Simulation summary

According to r2SCAN meta-GGA, an In atom (bonded to 6 O; 3.67 Å from the defect) at an O vacancy (charge 0; the missing O was bonded to 4 In; nearest metals In at 1.7 Å, In at 2.0 Å, In at 2.3 Å, In at 2.7 Å and In at 3.4 Å) in amorphous In2O3 (remark: such values missed their lab check, which had only other elements; a learned potential made the glass) has a ¹¹⁵In C_Q of 131 MHz and a quadrupolar asymmetry parameter ηQ of 0.67. At the r2SCAN with semicore states level, an In atom (bonded to 6 O at 2.05 to 2.34 Å) in amorphous In-Ga mixed oxide with a molar In-to-Ga ratio of 3:1 (pristine structure from quench run 5) (remark: such values missed their lab check, which had only other elements; a learned potential made the glass) shows a ¹¹⁵In C_Q of -143 MHz. According to LAK on r2SCAN geometries, an In atom (bonded to 5 O; 3.56 Å from the defect) at an O vacancy holding one H (charge -1; as H on metal; the missing O was bonded to 2 In and 2 Zn; nearest metals Zn at 1.8 Å, In at 1.8 Å, Zn at 2.3 Å, In at 2.3 Å and Zn at 3.3 Å) in amorphous In-Zn mixed oxide with a molar In-to-Zn ratio of 2:1 (remark: such values missed their lab check, which had only other elements; a learned potential made the glass; the structure isn't a minimum in HSE06; it may ionize in a larger cell; metals trap two of the electrons, and in HSE06 such forms are almost never as stable as charge +1) has a ¹¹⁵In C_Q of 210 MHz. At the r2SCAN meta-GGA level, an In atom (bonded to 5 O; 3.16 Å from the defect) at an O vacancy holding one H (charge -1; as H on metal; the missing O was bonded to 4 In; nearest metals In at 2.0 Å, In at 2.5 Å, In at 2.5 Å, Ga at 2.7 Å and In at 3.2 Å) in amorphous In-Ga-Zn oxide (In:Ga:Zn = 10:1:1) (remark: such values missed their lab check, which had only other elements; a learned potential made the glass; it may ionize in a larger cell; metals trap two of the electrons, and in HSE06 such forms are almost never as stable as charge +1; includes a lasting rearrangement of the glass) shows a ¹¹⁵In C_Q of 323 MHz and a quadrupolar asymmetry parameter ηQ of 0.54. According to LAK on r2SCAN geometries, an In atom (bonded to 6 O; to 5 O without the defect; 3.90 Å from the defect) at an O vacancy with one H 2.5 Å away (charge -1; as H on metal; the missing O was bonded to 4 In; the metals nearest to the vacant site are In at 1.9 Å, In at 2.0 Å, In at 2.0 Å, In at 2.4 Å and In at 3.7 Å) in amorphous 4:1:1 indium-gallium-zinc oxide (remark: such values missed their lab check, which had only other elements; a learned potential made the glass; the structure isn't a minimum in HSE06; it may ionize in a larger cell; metals trap two of the electrons, and in HSE06 such forms are almost never as stable as charge +1; includes a lasting rearrangement of the glass) has a ¹¹⁵In C_Q of -202 MHz. At the LAK on r2SCAN geometries level, an In atom (bonded to 5 O; to 6 O without the defect; 2.53 Å from the defect) at an O vacancy (charge +2; the missing O was bonded to 2 In and 1 Ga; nearest metals Ga at 1.9 Å, In at 2.5 Å, In at 2.8 Å, In at 3.2 Å and In at 3.6 Å) in amorphous In-Ga mixed oxide with a molar In-to-Ga ratio of 2:1 (remark: such values missed their lab check, which had only other elements; a learned potential made the glass; includes a lasting rearrangement of the glass) shows a ¹¹⁵In C_Q of -296 MHz. At the HSE06 on r2SCAN geometries level, an In atom (bonded to 5 O; 2.88 Å from the defect) at interstitial H (charge +1; as a hydroxyl; nearest metals Ga at 2.6 Å, Zn at 2.6 Å, In at 2.7 Å, In at 2.7 Å and In at 2.7 Å) in amorphous 2:3:1 indium-gallium-zinc oxide (remark: such values missed their lab check, which had only other elements; a learned potential made the glass; the structure isn't a minimum in HSE06; includes a lasting rearrangement of the glass) shows a ¹¹⁵In C_Q of 195 MHz. At the LAK on r2SCAN geometries level, an In atom (bonded to 5 O; 3.89 Å from the defect) at an O vacancy (charge +2; the missing O was bonded to 3 In; nearest metals In at 2.3 Å, In at 2.5 Å, In at 3.2 Å, In at 3.6 Å and In at 3.7 Å) in amorphous In-Zn mixed oxide with a molar In-to-Zn ratio of 5:1 (remark: such values missed their lab check, which had only other elements; a learned potential made the glass; includes a lasting rearrangement of the glass) shows a ¹¹⁵In C_Q of 195 MHz. At the HSE06 on r2SCAN geometries level, an In atom (bonded to 5 O; 3.74 Å from the defect) at interstitial H (charge -1; as H on metal; nearest metals Zn at 1.6 Å, In at 1.9 Å, Ga at 3.4 Å, Zn at 3.5 Å and Zn at 3.5 Å) in amorphous 2:1:2 indium-gallium-zinc oxide (remark: such values missed their lab check, which had only other elements; a learned potential made the glass; usually not the lowest form at this charge) shows a ¹¹⁵In C_Q of 126 MHz. According to LAK on r2SCAN geometries, an In atom (bonded to 4 O; to 5 O without the defect; 3.06 Å from the defect) at an O vacancy holding two H (charge +2; as one H on metal and a hydroxyl; the missing O was bonded to 4 In; nearest metals In at 2.2 Å, In at 2.2 Å, In at 2.5 Å, Zn at 3.0 Å and In at 3.1 Å) in amorphous 2:1:3 indium-gallium-zinc oxide (remark: such values missed their lab check, which had only other elements; a learned potential made the glass; includes a lasting rearrangement of the glass) has a ¹¹⁵In C_Q of 341 MHz. According to r2SCAN with semicore states, an In atom (bonded to 6 O at 2.11 to 2.34 Å) in amorphous In-Zn mixed oxide with a molar In-to-Zn ratio of 1:1 (pristine structure from quench run 5) (remark: such values missed their lab check, which had only other elements; a learned potential made the glass) has a ¹¹⁵In C_Q of -95 MHz. At the r2SCAN meta-GGA level, an In atom (bonded to 5 O; 3.17 Å from the defect) at an O vacancy holding two H (charge 0; as two H on metals; the missing O was bonded to 1 In, 1 Ga and 1 Zn; nearest metals Ga at 1.8 Å, Zn at 1.9 Å, In at 2.2 Å, Ga at 3.2 Å and Ga at 3.5 Å) in amorphous 3:2:1 indium-gallium-zinc oxide (remark: such values missed their lab check, which had only other elements; a learned potential made the glass) shows a ¹¹⁵In C_Q of -245 MHz and a quadrupolar asymmetry parameter ηQ of 0.75.